Simulation summary

[rev-vdW-DF2] P_Pt defect 4.6 Å below the Pt(111) surface (remark: this method missed its lab check on pure metals): formation energy of substitutional P at the Pt site relative to PH3(g) − 3/2 H2(g) and Pt(s) = -0.41 eV
[BEEF-vdW on rescaled rev-vdW-DF2 geometries] P substituting for one W atom at a depth of 5.1 Å in Si-terminated tetragonal WSi2(112) (remark: the same calculation in rev-vdW-DF2 missed its lab check on pure metals): formation energy of substitutional P at the W site relative to PH3(g) − 3/2 H2(g) and W(s) = 3.88 eV
[r2SCAN+rVV10 on rescaled rev-vdW-DF2 geometries] Ge in place of one Co atom 0.7 Å below the Si-terminated CoSi2(111) surface, Ge relaxes off the site (remark: the same calculation in rev-vdW-DF2 missed its lab check on pure metals; the thin clean slab is slightly more stable with its upper planes slid): ΔE for host + Ge(s) → host with Ge replacing one Co + Co(s, ferromagnetic) = 0.96 eV, energy change on moving the impurity to this site from an equivalent site 3.8 Å below the surface = -1.23 eV
[rev-vdW-DF2] N_Rh defect 2.2 Å below the Rh(111) surface, N moves off-site on relaxation (remark: this method missed its lab check on pure metals): formation energy of substitutional N at the Rh site relative to NH3(g) − 3/2 H2(g) and Rh(s) = 3.00 eV, energy change on moving the impurity to this site from an equivalent site 4.3 Å below the surface = -0.72 eV
[r2SCAN+rVV10 on rescaled rev-vdW-DF2 geometries] Si in place of one Ta atom 3.3 Å below the Si-terminated TaSi2(10-12) surface (remark: the same calculation in rev-vdW-DF2 missed its lab check on pure metals; metastable, as a structure with a displaced host atom lies lower): substitution energy of Si for Ta relative to bulk Si and bulk Ta = 3.86 eV, energy change on moving the impurity to this site from an equivalent site 4.2 Å below the surface = -0.52 eV
[RPBE on rescaled rev-vdW-DF2 geometries] Si-terminated NbSi2(10-12) with one Nb atom 0.7 Å below the surface replaced by Mo (remark: the same calculation in rev-vdW-DF2 missed its lab check on pure metals): substitution energy of Mo for Nb relative to bulk Mo and bulk Nb = 0.13 eV, energy change on moving the impurity to this site from an equivalent site 4.1 Å below the surface = -0.18 eV
[rev-vdW-DF2] one W atom filling a single Ir vacancy 0.3 Å beneath the Al/Ir-terminated (110) facet of IrAl (remark: this method missed its lab check on pure metals): substitution energy of W for Ir relative to bulk W and bulk Ir = 2.45 eV, energy change on moving the impurity to this site from an equivalent site 4.4 Å below the surface = -0.51 eV
[r2SCAN+rVV10 on rescaled rev-vdW-DF2 geometries] titanium substituting for a single silicon atom 0.6 Å beneath the nickel-terminated (100) surface of delta-Ni2Si, cell edges b₀ < a₀ < c₀ (remark: the same calculation in rev-vdW-DF2 missed its lab check on pure metals; the clean slab may be magnetic): substitution energy of Ti for Si relative to bulk Ti and bulk Si = 1.05 eV
[r2SCAN+rVV10 on rescaled rev-vdW-DF2 geometries] arsenic replacing one titanium atom 2.8 Å below the C54 TiSi2(131) surface terminated by silicon and titanium, shortest axis a, longest axis c, arsenic relaxes out of the lattice site (remark: the same calculation in rev-vdW-DF2 missed its lab check on pure metals; metastable, as a structure with a displaced host atom lies lower): formation energy of substitutional As at the Ti site relative to AsH3(g) − 3/2 H2(g) and Ti(s) = 3.64 eV, energy change on moving the impurity to this site from an equivalent site 4.6 Å below the surface = -0.08 eV
[rev-vdW-DF2] one B atom filling a single Sc vacancy 2.6 Å beneath the Al/Sc-terminated (111) facet of Al3Sc, B moves off-site on relaxation (remark: this method missed its lab check on pure metals): formation energy of substitutional B at the Sc site relative to BH3(g) − 3/2 H2(g) and Sc(s) = 2.29 eV, energy change on moving the impurity to this site from an equivalent site 4.9 Å below the surface = -0.43 eV
[RPBE on rescaled rev-vdW-DF2 geometries] one Ga atom filling a single Rh vacancy 0.2 Å beneath the Al/Rh-terminated (110) facet of RhAl (remark: the same calculation in rev-vdW-DF2 missed its lab check on pure metals): formation energy of substitutional Ga at the Rh site relative to GaH3(g) − 3/2 H2(g) and Rh(s) = -0.14 eV, energy change on moving the impurity to this site from an equivalent site 4.3 Å below the surface = -1.95 eV
[BEEF-vdW on rescaled rev-vdW-DF2 geometries] Al_Mo defect 5.2 Å below the Mo(111) surface (remark: the same calculation in rev-vdW-DF2 missed its lab check on pure metals): substitution energy of Al for Mo relative to bulk Al and bulk Mo = -0.13 eV
[RPBE on rescaled rev-vdW-DF2 geometries] Zn in place of one Si atom 4.6 Å below the Si-terminated NiSi2(111) surface (remark: the same calculation in rev-vdW-DF2 missed its lab check on pure metals): substitution energy of Zn for Si relative to bulk Zn and bulk Si = -0.25 eV
[r2SCAN+rVV10 on rescaled rev-vdW-DF2 geometries] one silver atom replacing titanium at a lattice site 1.3 Å below the terminating aluminum layer of the gamma-phase TiAl (110) surface, indices given with respect to the four-atom unit cell (remark: the same calculation in rev-vdW-DF2 missed its lab check on pure metals; the slab may have a lower magnetic state): substitution energy of Ag for Ti relative to bulk Ag and bulk Ti = 0.81 eV, energy change on moving the impurity to this site from an equivalent site 4.2 Å below the surface = -0.15 eV
[BEEF-vdW on rescaled rev-vdW-DF2 geometries] ferromagnetic Ni(100) with one Ni atom at a depth of 3.4 Å replaced by P (remark: the same calculation in rev-vdW-DF2 missed its lab check on pure metals): E_sub (P from PH3(g) − 3/2 H2(g), Ni to FM bulk Ni) = -1.03 eV, energy change on moving the impurity to this site from an equivalent site 5.2 Å below the surface = 0.02 eV
[BEEF-vdW on rescaled rev-vdW-DF2 geometries] Ga in place of one Al atom 2.1 Å below the Al/Ru-terminated RuAl(110) surface (remark: the same calculation in rev-vdW-DF2 missed its lab check on pure metals): formation energy of substitutional Ga at the Al site relative to GaH3(g) − 3/2 H2(g) and Al(s) = -0.59 eV, energy change on moving the impurity to this site from an equivalent site 4.2 Å below the surface = 0.02 eV
[BEEF-vdW on rescaled rev-vdW-DF2 geometries] one I solute atom at a top-plane substitutional site of the Ir(211) stepped surface, I moves off-site on relaxation (remark: the same calculation in rev-vdW-DF2 missed its lab check on pure metals; metastable, as the impurity lies lower away from the site): E_sub (I from HI(g) − ½H2(g), Ir to Ir(s)) = -1.60 eV, energy change on moving the impurity to this site from an equivalent site 4.6 Å below the surface = -6.14 eV
[r2SCAN+rVV10 on rescaled rev-vdW-DF2 geometries] Hf substituting for one Si atom in the top layer of the Ni/Si-terminated NiSi(111) surface, cell edges b₀ < a₀ < c₀ (remark: the same calculation in rev-vdW-DF2 missed its lab check on pure metals): substitution energy of Hf for Si relative to bulk Hf and bulk Si = -0.03 eV, energy change on moving the impurity to this site from an equivalent site 4.9 Å below the surface = -0.56 eV
[rev-vdW-DF2] F substituting for one Ru atom at a depth of 2.1 Å in Ru(0001) (remark: this method missed its lab check on pure metals): E_sub (F from HF(g) − ½H2(g), Ru to Ru(s)) = 4.39 eV, energy change on moving the impurity to this site from an equivalent site 4.2 Å below the surface = 0.03 eV
[rev-vdW-DF2] S_Pd defect 1.9 Å below the Pd(100) surface, S moves off-site on relaxation (remark: this method missed its lab check on pure metals): S-for-Pd substitutional energy with μ(S) = E(H2S, gas) − E(H2, gas) and μ(Pd) = E(solid Pd) per atom = -0.51 eV, energy change on moving the impurity to this site from an equivalent site 3.9 Å below the surface = -0.40 eV
[r2SCAN+rVV10 on rescaled rev-vdW-DF2 geometries] Ge_Cu defect 5.4 Å below the Cu(100) surface (remark: the same calculation in rev-vdW-DF2 missed its lab check on pure metals): substitution energy of Ge for Cu relative to bulk Ge and bulk Cu = -0.03 eV
[rev-vdW-DF2] Si-terminated PtSi(011) with one Pt atom 4.0 Å below the surface replaced by Zn, cell edges b₀ < a₀ < c₀ (remark: this method missed its lab check on pure metals): substitution energy of Zn for Pt relative to bulk Zn and bulk Pt = 2.04 eV
[r2SCAN+rVV10 on rescaled rev-vdW-DF2 geometries] single N-for-Mo substitution 4.6 Å deep in the Si-terminated (10-11) slab of hexagonal MoSi2, N moves off-site on relaxation (remark: the same calculation in rev-vdW-DF2 missed its lab check on pure metals): formation energy of substitutional N at the Mo site relative to NH3(g) − 3/2 H2(g) and Mo(s) = 4.71 eV
[BEEF-vdW on rescaled rev-vdW-DF2 geometries] one gallium atom incorporated on the cobalt sublattice of CoSi at 0.1 Å below the Co/Si-terminated (100) face (remark: the same calculation in rev-vdW-DF2 missed its lab check on pure metals; the clean slab may be magnetic): E_sub (Ga from GaH3(g) − 3/2 H2(g), Co to FM bulk Co) = -1.00 eV